Task: estimate the r²SCAN result for Mg at the (11-21)[1-100] symmetric tilt grain boundary in hcp Ru (substituting for Ru 0.7 Å from the boundary plane, one solute atom per 0.84 nm²) (remark: this method missed its lab check).
Answer: energy of the segregated solute minus that of the solute on a substitutional site in bulk Ru -0.60 eV